Simulation summary

When PdPt3S4 (Fmmm) is calculated with DFT (r2SCAN), the density is 9.091 g/cm³, the mean distance to the nearest neighbour is 2.322 Å, the lattice constant a is 6.990 Å, the lattice constant b is 6.991 Å, the lattice constant c is 12.26 Å and the mean distance from Pt to its 4 nearest neighbours is 2.321 Å.
We ran rVV10 on Ti3S3SeTe2 (P31m) and found that its formation energy is -1.13 eV/atom.
We ran hybrid DFT (HSE06) on MgYTeSe (Cm) and found that its calculated band gap is 0.00 eV.
We ran hybrid DFT (HSE06) on CdZnSnSe4 (I-4) and found that its calculated band gap is 1.82 eV.
We ran rVV10 on ZrRuI6 (P31m) and found that its volume is 36.0 Å³/atom.
We ran CAM-B3LYP on ordered Mg0.2Cd0.8S0.2Se0.8 (Imm2) and found that its calculated band gap is 4.36 eV.
We ran DFT-PBEsol on In2AlBP4 (Amm2) (remark: without LO-TO splitting) and found that its highest zone-center phonon is 595 cm-1.
We ran HSE06+D3(BJ) on Ti3S5Se (Cm) (on the lattice of Hf3S5Se) and found that its calculated band gap is 0.88 eV.
When Al2BiSbTe4 (P2/m) (on the lattice of Al2BiAsTe4) is calculated with DFT (r2SCAN) (remark: without LO-TO splitting), the highest zone-center phonon is 246 cm-1.
When CsGeAs (P3m1) is calculated with DFT (r2SCAN), the formation energy is -0.34 eV/atom.
We ran DFT (r2SCAN) on LaPt2Sn (R-3m) and found that its density of states within about 0.2 eV of the Fermi level is 0.476 states/eV per atom, its Drude plasma energy (mean over directions) is 5.462 eV, its Drude plasma energy (in the basal plane) is 6.194 eV, its Drude plasma energy (along c) is 3.571 eV, its resistivity times mean free path, ρλ (mean over directions) is 13.36 10⁻¹⁶ Ω m² and its resistivity times mean free path, ρλ (in the basal plane) is 10.60 10⁻¹⁶ Ω m².
We ran DFT-PBEsol on Sc3NiCu2 (P4/mmm) and found that its density of states within about 0.2 eV of the Fermi level is 0.734 states/eV per atom, its shear modulus (Hill average) is 44.75 GPa, its Young's modulus (Hill average) is 117.6 GPa, its elastic constant C11 is 154.8 GPa, its elastic constant C12 is 82.78 GPa and its elastic constant C13 is 80.14 GPa.
When Mg2Zr2Zn (I4/mmm) is calculated with PET-MAD-S 1.6 (machine-learned potential), the bulk modulus is 62 GPa.
When CuBC4N4 (P-43m) is calculated with HSE06+BSE, the binding energy of the lowest direct exciton is 1.580 eV, the energy of the lowest bright exciton is 3.434 eV and the refractive index at 589 nm with excitons is 1.954.
When YZrNb2Ge2 (P4mm) is calculated with optB86b-vdW, the volume is 19.6 Å³/atom.
We ran DFT-PBEsol on In4PSb3 (P-4m2) and found that its formation energy is -0.07 eV/atom.
When Cu2CdSnS2TeSe (P1) is calculated with DFT (r2SCAN), the volume is 24.1 Å³/atom.
When ordered Ga0.25Al0.75Sb (P-43m) is calculated with evGW0@PBEsol, the calculated smallest direct gap is 1.328 eV.
We ran DFT-PBEsol on Ti3Pt4 (I4/mmm) (+1.6% uniaxial strain along [100]) and found that its lowest optical phonon at the zone centre (negative if imaginary) is 64.01 cm⁻¹.
When CaRuSi2 (P4/mmm) is calculated with SOGGA11, the density of states within about 0.2 eV of the Fermi level is 0.881 states/eV per atom, the mean Fermi velocity is 2.459 10⁵ m/s, the shear modulus (Hill average) is 38.68 GPa, the Young's modulus (Hill average) is 101.7 GPa, the elastic constant C11 is 130.0 GPa and the elastic constant C12 is 58.67 GPa.
We ran PET-MAD-S 1.6 (machine-learned potential) on In3Ga3As4Sb2 (P3m1) and found that its lowest optical phonon at the zone centre (negative if imaginary) is 27.63 cm⁻¹.
We ran DFT (r2SCAN) on Ca2SbBr (P4/mmm) and found that its calculated band gap is 0.32 eV.
When ordered Mg0.2Zn0.8Se0.8Te0.2 (Imm2) (on the lattice of CdZn4Se4Te) is calculated with TM, the calculated smallest direct gap is 1.346 eV.
We ran DFT-PBEsol on Mg2Zn4S2Te3Se (C2) and found that its volume is 25.2 Å³/atom.